Simulation summary

Compound	Symmetry	Case	Method	Result
NaBiO2	P6_3/mmc, hexagonal	same cell size and shape as AgBiO2	PBE	mean NN distance 2.162 Å; mean distance between the sodium site and the 2 closest atoms 2.079 Å
alumina	R-3, rhombohedral	(0001) biaxial strain, ε∥ = -4.5%, ε⊥ = 0	PBE	mean NN distance 1.808 Å; shortest O–neighbor distance in the first coordination shell 1.790 Å; longest O–neighbour distance in the first coordination sphere 1.981 Å
BaSnO2	P4mm, tetragonal	same cell size and shape as PbSnO2	rVV10	mean NN distance 2.275 Å; mean distance between the barium site and the 4 closest atoms 2.547 Å
MgIrAs2	R3m, rhombohedral	same cell size and shape as MgIrP2	PBE	mean NN distance 2.352 Å; average first-shell bond length around the As site 2.380 Å